DFT results

palladium dioxide (PdO<sub>2</sub>) (P6<sub>3</sub>mc, no. 186) was studied in r2SCAN+rVV10 shifted to the HSE06 gap, where its static refractive index n(0) equals 2.95, its electronic part of the relative permittivity (ε<sub>el</sub>) equals 8.69, its 589 nm refractive index equals 3.24, its double refraction at long wavelengths equals 0.674, its birefringence at a wavelength of 589 nm equals 0.768 and its V-number equals 7.9.

monoclinic silicon arsenide was studied in r2SCAN+rVV10, where its m*<sub>h</sub>,a equals 0.32 m₀, its hole mass along the b-axis equals 0.83 m₀ and its effective mass of holes along c* equals 8.7 m₀.

YCrMnSi<sub>2</sub> (I-4m2, no. 119) was studied in r2SCAN with spin–orbit coupling, where its magnetic anisotropy energy density equals 0.29 MJ/m³ and its MAE equals 0.076 meV per magnetic atom.

Ag<sub>4</sub>GaAl<sub>3</sub> (C2/m, no. 12) was studied in DFT-r2SCAN, where its volume per atom equals 16.6 A^3/atom.